First-principles data

crystal, space group, case, theory, result
GaMg2PN4, Pmn21, -, TASK, calculated widest gap in the density of states around EF 3.979 eV; calculated E_gap (HOMO-LUMO) 3.979 eV
RhV6Si, Pm-3, "gallium dopant on a silicon site (Ga_Si), 1 in 4", r2SCAN meta-GGA, lattice parameter along the a axis 4.721 Å; average nearest-neighbor distance at the 12-coordinate dopant site 2.677 Å; change in average atomic volume 0.543 %